DFT results

At the r2SCAN with HSE06's shift level, amorphous Si40Al31Hf29 oxide (remark: a learned potential made the glass) shows a theoretical Tauc optical gap of 6.21 eV and an index of refraction at 633 nm of 1.709.
At the r2SCAN with HSE06's shift level, melt-quenched amorphous Ti0.52Al0.48Ox (remark: a learned potential made the glass) shows a theoretical Tauc optical gap of 4.15 eV and an index of refraction at 633 nm of 2.090.